Computed values

When a reorganized form of the bare monoclinic ZrO₂ (001) facet after HBr adsorption to a coverage of 2.8 nm⁻² (1.07 nm² cell) is calculated with r²SCAN+rVV10 (remark: a rebuilt layer, which a real surface needn't reach; from a provisional projection), the ICOHP(H-O), mean for added H bonded to 1 O is -9.21 eV and the ICOBI_avg (H–O) for added H with 1 H–O bonds is 0.73.